Compound & Symmetry & Functional & Remark & Result \\
\hline
orthorhombic TiBrCl$_{2}$ & Amm2, No. 38 & HSE & - & calculated least direct gap 2.46 eV \\
monoclinic C$_{6}$H$_{16}$Ag$_{2}$Br$_{4}$N$_{2}$ & P2$_{1}$/c, No. 14 & HSE & - & calculated least direct gap 4.07 eV; calculated band gap with spin-orbit coupling 4.04 eV \\
Pr3BiO7 & Cmcm & HSE & 4f levels left out & calculated least direct gap 2.85 eV; calculated band gap with spin-orbit coupling 2.62 eV; calculated least direct gap with spin-orbit coupling 2.85 eV \\
triclinic CuAs$_{10}$ & P-1, No. 2 & r2SCAN+rVV10 & - & calculated least direct gap 0.87 eV \\
monoclinic MnBO$_{3}$ & C2/c, No. 15 & GW (G0W0 from HSE06) & - & calculated least direct gap 3.00 eV; calculated band gap with spin-orbit coupling 2.87 eV; distance between the two spins' valence tops 1.46 eV; distance between the two spins' conduction bottoms 1.93 eV; quasiparticle weight at valence top 0.77; quasiparticle weight at conduction bottom 0.74 \\
monoclinic PuTiI$_{4}$ & C2/m, No. 12 & HSE & - & calculated least direct gap 0.68 eV \\
palmierite-type Ba3Nb2O8 & R-3m & HSE & - & calculated least direct gap 6.23 eV; calculated band gap with spin-orbit coupling 6.14 eV \\
tetragonal Na$_{2}$UNbO$_{6}$ & P4mm, No. 99 & r2SCAN+U & - & calculated least direct gap 2.42 eV; calculated band gap with spin-orbit coupling 2.19 eV \\